First-principles data

Within r2SCAN, NiAs-type FeSb in P63/mmc is found to have a density of 7.99 g/cm³, an energy above competing phases of 90 meV/atom, a cohesive energy of 3.52 eV/atom and a states at Fermi level of 0.51 per eV per atom. When it is measured, the density is 8.05 g/cm³ (hexagonal, X-ray diffraction). Within r2SCAN, Zn₂Ge₂AsP₃ in C2, no. 5 is found to have a density of 4.49 g/cm³, an energy above competing phases of 4 meV/atom and a cohesive energy of 3.24 eV/atom. AgLaOS in P4/nmm, no. 129 (temperature: 900, bands: hse06, carriers: holes, doping: 19) was studied in phonons at Γ and the response to a field (r2SCAN), where its static permittivity, as AMSET was given it equals 26.4 and its polar phonon's effective energy equals 37 meV. Au₄Se₅S(101) surface in Pmmn, no. 59 was studied in r2SCAN (remark: perhaps lowered by a distortion), where its surface energy equals 0.1 J/m². AlTi₃C₂ MAX phase was studied in r2SCAN, where its volume equals 13 Å³ per atom. Within r2SCAN, Ga₈CoLi₂ in P4/mmm, no. 123 is found to have a shear modulus of 35 GPa and a Young's modulus of 89 GPa. MnMgSiO₄ olivine was studied in r2SCAN+rVV10, where its energy of formation equals -2.8 eV per atom. TiGa₂O₅ in Cmcm, no. 63 was studied in HSE06, where its highest vibration at Γ, without the longitudinal shift, in HSE06 equals 851 cm⁻¹, its strength of the strongest infrared line in HSE06 equals 2512 km/mol per formula unit, its strength per volume of all the infrared lines in HSE06 equals 98.54 km/mol per Å³, its share of the strongest infrared line in the strength of all, in HSE06 equals 29 % and its frequency of the strongest infrared line in HSE06 equals 520 cm⁻¹.